{"compound": "K2Pd3O4", "space_group": "R-3m", "method": "r2SCAN", "total magnetic moment per atom [μB/atom]": 0.0}
{"compound": "PdP4", "space_group": "P21/c", "method": "r2SCAN", "total magnetic moment per atom [μB/atom]": 0.0}